DFT results

We ran PBEsol+DMFT on SrNi<sub>2</sub>Si<sub>2</sub>N in I4/mmm, no. 139 (+3% uniaxial strain along [100], other dimensions held) and found that its max. long-lived d moment (PM state) is 0.060 μ_B, its max. instantaneous d moment is 0.977 μ_B and its quasiparticle mass renormalisation is 1.176.